Simulation summary

Calculations on Hhfac adsorbed on Ir(211) (Hhfac: hexafluoroacetylacetone (enol)) with rev-vdW-DF2 yield a d_min(O–Ir), adsorbate O to surface Ir of 2.08 Å, a d_min(C–Ir), adsorbate C to surface Ir of 2.13 Å, a maximum O-C bond length within the adsorbate of 1.36 Å, a maximum C-C bond length within the adsorbate of 1.53 Å and a maximum C-F bond length within the adsorbate of 1.37 Å.